DFT results

Calculations on a Ga atom (neighbours O at 1.82, 1.85, 1.86 and 1.91 Å; nearest metal Ga at 2.76 Å; 1.93 Å from the defect) at an O vacancy (charge +2; the missing O was bonded to 1 In and 2 Ga; nearest metals Ga at 1.9 Å, Ga at 2.2 Å, In at 2.7 Å, Ga at 3.2 Å and Zn at 3.5 Å) in low-density a-InGaZnO4 model with ρ = 5.24 g·cm⁻³ with LAK on r2SCAN geometries (remark: such values missed their lab check; a learned potential made the glass) yield a ⁷¹Ga quadrupolar coupling constant C_Q of 28.8 MHz and an asymmetry parameter η of the electric field gradient tensor of 0.20.